r2SCAN+rVV10 gives a shorted capacitor of polar (Pca21) Hf0.5Zr0.5O2 (111) between Ir(111) electrodes (6 cation planes thick, ordered alloy, fcc Ir strained to fit the film, abrupt single-domain model, polarization counted from cubic fluorite, polarized from bottom to top, with one O vacancy just under cation plane 3 from the bottom (by its place in the cubic fluorite), on a site that is fourfold in the bulk, one per 45 Å², neutral cell) (remark: not checked against measurements) a number of electrons that the defect gives the bottom electrode's own atoms (Bader) of 0.64 and a number of electrons that the defect gives the top electrode's own atoms (Bader) of 0.17.

r2SCAN+rVV10 gives a ferroelectric Pca2_1 ZrO2(001) film sandwiched between Mo(110) electrodes under short-circuit conditions (8 cation planes thick, bcc Mo strained to fit the film, abrupt single-domain model, polarization counted from cubic fluorite, polarized from bottom to top, with one O moved from the film's outermost layer into the electrode at the bottom interface, one per 80 Å², neutral cell) (remark: not checked against measurements) a number of electrons that the defect gives the bottom electrode's own atoms (Bader) of -0.11, a number of electrons that the defect gives the top electrode's own atoms (Bader) of -0.05, a Bader charge of the moved O of -1.14 e and a depth of the moved O past the electrode's first metal plane of 0.71 Å.